When the Li-Pd-Ga compound LiPd₂Ga (P6₃/mmc) is calculated with phonons alone in r²SCAN, at 300 K, the electronic mean free path ℓ at T = 300 K calculated with r²SCAN is 13.3 nm. When the Lu-Ga-Al compound LuGa₂Al (Cmcm) is calculated with phonons alone in r²SCAN, at 300 K, the electronic mean free path ℓ at T = 300 K calculated with r²SCAN is 10.5 nm. We ran phonons alone in r²SCAN, at 300 K on Li2MgGa (F-43m) and found that its electronic mean free path ℓ at T = 300 K calculated with r²SCAN is 13.8 nm. We ran phonons alone in r²SCAN, at 300 K on Sc₃As₂Te (P3̄m1) and found that its electronic mean free path ℓ at T = 300 K calculated with r²SCAN is 14.0 nm. When the hafnium aluminum germanide HfAl₂Ge (I4/mmm) is calculated with phonons alone in r²SCAN, at 300 K, the electronic mean free path ℓ at T = 300 K calculated with r²SCAN is 7.1 nm. We ran phonons alone in r²SCAN, at 300 K on the tungsten nitride W₇N (Amm2) and found that its electronic mean free path ℓ at T = 300 K calculated with r²SCAN is 6.4 nm. When the Ga-Sn compound GaSn₇ (P4̄3m) is calculated with phonons alone in r²SCAN, at 300 K, the electronic mean free path ℓ at T = 300 K calculated with r²SCAN is 11.0 nm. We ran phonons alone in r²SCAN, at 300 K on the titanium niobium boride Ti₂NbB₆ (P6/mmm) and found that its electronic mean free path ℓ at T = 300 K calculated with r²SCAN is 16.4 nm. When the Cu-Zn-Al compound Cu₂ZnAl (P4/mmm) is calculated with phonons alone in r²SCAN, at 300 K, the electronic mean free path ℓ at T = 300 K calculated with r²SCAN is 21.0 nm. We ran phonons alone in r²SCAN, at 300 K on the strontium zirconium nitride SrZr₂N₃ (P3̄m1) and found that its electronic mean free path ℓ at T = 300 K calculated with r²SCAN is 4.9 nm. We ran phonons alone in r²SCAN, at 300 K on the Hf-Ru-Os compound Hf₃RuOs₂ (P4/mmm) and found that its electronic mean free path ℓ at T = 300 K calculated with r²SCAN is 63.6 nm. We ran phonons alone in r²SCAN, at 300 K on the tin antimonide Sn₂Sb (P3̄m1) and found that its electronic mean free path ℓ at T = 300 K calculated with r²SCAN is 6.7 nm. When Sc3TaN4 (Pm-3m) is calculated with phonons alone in r²SCAN, at 300 K, the electronic mean free path ℓ at T = 300 K calculated with r²SCAN is 6.9 nm. We ran phonons alone in r²SCAN, at 300 K on DyCuZnGa2 (I4mm) and found that its electronic mean free path ℓ at T = 300 K calculated with r²SCAN is 8.2 nm. When LaNiSn2 (Cmcm) is calculated with phonons alone in r²SCAN, at 300 K, the electronic mean free path ℓ at T = 300 K calculated with r²SCAN is 7.4 nm. We ran phonons alone in r²SCAN, at 300 K on the Pt-Be-Al compound PtBe₄Al (F4̄3m) and found that its electronic mean free path ℓ at T = 300 K calculated with r²SCAN is 9.2 nm. When the Mg-Hf-Ir-Ag compound Mg₂HfIr₂Ag (P4/mmm) is calculated with phonons alone in r²SCAN, at 300 K, the electronic mean free path ℓ at T = 300 K calculated with r²SCAN is 21.4 nm. We ran phonons alone in r²SCAN, at 300 K on Ti2VB3 (Cmcm) and found that its electronic mean free path ℓ at T = 300 K calculated with r²SCAN is 6.5 nm. We ran phonons alone in r²SCAN, at 300 K on La5InS4 (I4/m) and found that its electronic mean free path ℓ at T = 300 K calculated with r²SCAN is 7.0 nm. When HfNb6Mo5 (P3m1) is calculated with phonons alone in r²SCAN, at 300 K, the electronic mean free path ℓ at T = 300 K calculated with r²SCAN is 5.5 nm. When ScZr₄B₆C₂ (R3̄m) is calculated with phonons alone in r²SCAN, at 300 K, the electronic mean free path ℓ at T = 300 K calculated with r²SCAN is 21.1 nm. We ran phonons alone in r²SCAN, at 300 K on Y2Au2Sn (P42/mnm) and found that its electronic mean free path ℓ at T = 300 K calculated with r²SCAN is 8.1 nm. When NaNiGa2Al4 (P4/mmm) is calculated with phonons alone in r²SCAN, at 300 K, the electronic mean free path ℓ at T = 300 K calculated with r²SCAN is 13.0 nm. We ran phonons alone in r²SCAN, at 300 K on the lutetium hafnium lead carbide LuHfPbC (P6₃mc) and found that its electronic mean free path ℓ at T = 300 K calculated with r²SCAN is 14.6 nm. When the lanthanum iridium silicide La₂IrSi₃ (P6/mmm) is calculated with phonons alone in r²SCAN, at 300 K, the electronic mean free path ℓ at T = 300 K calculated with r²SCAN is 10.0 nm. We ran phonons alone in r²SCAN, at 300 K on the K-Hg compound KHg₂ (Imma) and found that its electronic mean free path ℓ at T = 300 K calculated with r²SCAN is 3.7 nm. When the Na-Au compound Na₃Au₂ (P4₂/mnm) is calculated with phonons alone in r²SCAN, at 300 K, the electronic mean free path ℓ at T = 300 K calculated with r²SCAN is 14.4 nm. When ScNiZn (Cmcm) is calculated with phonons alone in r²SCAN, at 300 K, the electronic mean free path ℓ at T = 300 K calculated with r²SCAN is 7.4 nm.